DFT results

Within DFT (PBEsol), β-Si₃N₄ (at 8 GPa) is found to have a volumetric strain of -3.064 %.

Within DFT (PBEsol), Ga₂Cd₃Pt₃ in Pmm2 (at 16 GPa) is found to have a volumetric strain of -9.789 %.

Within DFT (PBEsol), InAl2Sb3 in P3m1 (at 1.5 GPa) is found to have a volumetric strain of -2.772 %.

Within DFT (PBE), ordered Sc₀.₅Ga₀.₅N in P4/mmm (at 12 GPa) is found to have a volumetric strain of -5.517 %.

GeSb₂Se₄ in I4̄m2 (at 1.5 GPa) was studied in DFT (PBE), where its volumetric strain equals -2.730 %.

TiLaO₂S in P4/mmm (at 6 GPa) was studied in DFT (PBE), where its volumetric strain equals -4.170 %.

GeSi2N4 in R3m (at 5 GPa) was studied in DFT-LDA, where its volumetric strain equals -1.632 %.

Within DFT (PBEsol), ordered Zr₀.₅Ti₀.₅Se₂ in P4̄m2 (at 2 GPa) is found to have a volumetric strain of -2.204 %.